Calculated properties

Within MACE-MPA-0 (machine-learned potential), Nb8Ru3Cu5 (space group #99) is found to have a min. optical phonon freq. at Γ (imag. as negative) of 17.90 1/cm. Within PET-OMAD-S (machine-learned potential), Ta2Ti3Si4 (space group P21/c) is found to have a VRH shear modulus G of 107.3 GPa, a VRH-averaged elastic modulus E of 264.9 GPa, a Poisson's ratio from the Hill-averaged bulk and shear moduli of 0.234, a speed of sound (longitudinal, polycrystalline) of 6.321 km s⁻¹, a polycrystalline shear wave velocity of 3.724 km s⁻¹ and a Debye temperature from elastic wave velocities of 501.2 K. Np3Se4 (space group #220) (+1.2% uniaxial strain parallel to [001]) was studied in DFT (PBEsol), where its net spin moment equals 1.86 Bohr magnetons per atom. FeNiAs (space group #189) was studied in DFT-LDA, where its theoretical E_gap equals 0.00 eV. Within DFT (PBEsol), Y3Ru2Sn (space group #123) is found to have a theoretical E_gap of 0.00 eV. Within HSE06 hybrid DFT, CsBiF4 (space group #5) (remark: doubtful: it relaxed to a cell whose proportions differ from the given one's by over 8%) is found to have a ΔHf of -2.62 eV per atom. MgHg2Pb2Te5 (space group #44) was studied in r2SCANh, where its theoretical min. direct gap equals 1.319 eV. Within HSEsol+SOC, C14H4S12 (space group #2) is found to have a theoretical E_gap of 1.91 eV. Within r2SCAN meta-GGA, Ge4SSeTe2 (space group #12) (remark: doubtful: the gap is so narrow that the bands may be inverted) is found to have an effective mass of electrons of 0.04 m₀. Within DFT (PBEsol), LiPdAu3C6N6 (space group #149) is found to have an atomic volume of 15.3 A^3/atom. Within HSE06@PBE, Rh2O3(II)-type In2O3 ([001], [010] shear strain component = +1.2%) is found to have a theoretical E_gap of 2.40 eV. Measurements on unstrained In2O3 (Ia-3) find a band gap of 2.61 eV. Within DFT (PBEsol), ScZn3AlO6 (space group #160) (at 3 gigapascals) is found to have an orientationally averaged effective hole mass (harmonic average) of 1.102 m₀. Within HSE06 hybrid DFT, RuPt2CoGe2 (space group #187) (remark: doubtful: it includes the strain energy of another functional's geometry) is found to have a ΔHf of -0.08 eV per atom. Within HSE06 hybrid DFT, Y6NiGe2 (space group #189) is found to have a theoretical E_gap of 0.00 eV. Within WC+U, Ac2CrAlO6 (space group #123) (remark: not the ground state) is found to have a net spin moment of 0.30 Bohr magnetons per atom. Within HSE06 hybrid DFT, Zn6SSeTe4 (space group #8) is found to have a ΔHf of -0.57 eV per atom. Within PET-OMat-S (machine-learned potential), orthorhombic tridymite (SiO2) (space group #20) (-2% uniaxial strain parallel to [100]) is found to have a strain energy per atom of 1.145 meV atom⁻¹ and a longitudinal stress in uniaxial tension (+) or compression (−) of -1.163 GPa. Within MACE-MPA-0 (machine-learned potential), Sc2Zn5Ga (space group #38) is found to have a min. optical phonon freq. at Γ (imag. as negative) of 57.75 1/cm. Within MS-B86bl, ZrFe5B2 (space group #71) is found to have an electronic density of states near the Fermi level (within about 0.2 eV) of 0.480 states/eV per atom, a spin polarization near EF of -11.07 % and a largest local magnetic moment (spin contribution) of 2.150 μB. W2Co2NiRh (space group C2) (+0.8% biaxial strain in the (001) plane) was studied in r2SCAN meta-GGA, where its atomic volume equals 12.8 A^3/atom. Within HSE06 hybrid DFT, ordered In0.5Al0.5Ni (space group #123) is found to have a min. optical phonon freq. at Γ (imag. as negative) of 123.4 1/cm. K2SrNb2O7 (space group I4/mmm) was studied in DFT (PBEsol), where its Debye temperature from elastic wave velocities equals 489.9 K. BaScAgSe3 (space group #11) ((001) biaxial strain, ε∥ = +1.6%, ε⊥ = 0) was studied in HSE06 hybrid DFT, where its theoretical E_gap equals 1.57 eV. TiRh4Al5 (space group #123) ((001) plane strained biaxially by -2.25%) was studied in r2SCAN meta-GGA, where its electronic density of states near the Fermi level (within about 0.2 eV) equals 0.286 states/eV per atom, its strain energy per atom equals 11.64 meV atom⁻¹ and its average in-plane stress (σxx + σyy)/2 (tensile > 0) equals -6.058 GPa. AlMn (space group #123) was studied in MS2 (remark: not the ground state), where its net spin moment equals 0.00 Bohr magnetons per atom. Fe9Ge (space group #12) was studied in MACE-MPA-0 (machine-learned potential), where its ΔHf equals -0.05 eV per atom. Ca5Cd (space group #12) was studied in r2SCAN meta-GGA, where its Debye temperature from elastic wave velocities equals 174.4 K. Sc2AsSe (space group #59) was studied in HSE06 hybrid DFT, where its atomic volume equals 20.3 A^3/atom. Within r2SCAN meta-GGA, ZrAuPb (space group #62) is found to have an electronic density of states near the Fermi level (within about 0.4 eV) of 0.433 states/eV per atom. Within HISS, C6H4N2O4 (space group P21/c) is found to have a strong-absorption onset (α = 10 μm⁻¹) of 3.699 eV, a spectral reflectance at 589 nm of 10.73 %, a refractive index at 589 nm of 1.974, an extinction coefficient k at 589 nm of 0.000, a refractive index at 193 nm of 1.533 and an extinction coefficient k at 193 nm of 1.111. Within r2SCAN+D3(BJ), SrCl2 (space group #166) is found to have a bulk modulus B0 of 19 GPa. When SrCl2 (fluorite, Fm-3m) is measured, the bulk modulus is 33.5 GPa (single crystal, 300 K, adiabatic, Hill average from single-crystal elastic constants, ultrasonic pulse). Within SevenNet-0 (machine-learned potential), ZnIrF6 (space group #163) is found to have a bulk modulus B0 of 30 GPa.